With GGA-PBEsol, we obtain for LaScTa2O8 in Cm (+1% uniaxial strain along [100]) a lattice parameter a of 15.11 Å, a cell length b of 3.888 Å, a lattice constant c of 5.476 Å, a density ρ of 6.971 g/cm^3, a ⟨d_NN⟩ of 1.982 Å and a shortest Ta–X distance (X in the first shell) of 1.836 Å. With GGA-PBE, we obtain for rhombohedral NiFeO2 in R-3m (remark: doubtful) a net spin moment of 1.0 μB per atom.